Simulation summary

| compound | space group | method | electronic density of states near the Fermi level (within about 0.4 eV) [states/eV per atom] | maximum site-projected spin moment [μB] | experiment |
|---|---|---|---|---|---|
| Fe2As | P4/nmm | DFT-LDA | 1.074 | 1.694 | ordered moment 2.05 μB (Cu2Sb type, for Fe, M(II) site) |